Calculated properties

| Formula | Space group | System | Method | Thermoelectric power (TEP) at 600 K with doping of 1e+18 per cubic centimetre [uV/K] | Thermoelectric power (TEP) at 600 K with doping of 1e+19 per cubic centimetre [uV/K] | Thermoelectric power (TEP) at 600 K with doping of 1e+20 per cubic centimetre [uV/K] | Thermoelectric power (TEP) at 600 K with doping of 1e+21 per cubic centimetre [uV/K] |
|---|---|---|---|---|---|---|---|
| OSZn2 | I-42d | holes | HSE06+SOC | 701 | 504 | 312 | 156 |